With PET-OMat-S (machine-learned potential), we obtain for YScGe (yttrium scandium germanide) [P4/nmm, no. 129] (remark: without LO-TO splitting) an ω_max(Γ) of 256 cm⁻¹.
With r²SCAN, we obtain for BaSr3Ag4In4 [Pm] (remark: without LO-TO splitting) an ω_max(Γ) of 136 cm⁻¹.